compound; symmetry; case; functional; result
CdZnSn2As4; I-4; (001) surface, ending in half a plane of As over ZnSn, from the bulk band edges; HSE06; ionization potential 5.26 eV
titanium aluminum carbide 312; P6_3/mmc, no. 194; point defect Vac_{Al}^{0}, under aluminum-rich conditions; r²SCAN; formation energy 2.89 eV